Q: What does r2SCAN give for monoclinic PtMnLi2O6 in C2?
A: The mean Li Bader volume is 3.1 Å^3, the mean Mn Bader volume is 6.5 Å^3, the mean Pt Bader volume is 11.4 Å^3 and the mean O Bader volume is 13.4 Å^3.

Q: What does r2SCAN give for tetragonal RuNiSc4 in P4/mmm?
A: The mean Sc Bader volume is 14.7 Å^3, the mean Ni Bader volume is 28.4 Å^3 and the mean Ru Bader volume is 30.6 Å^3.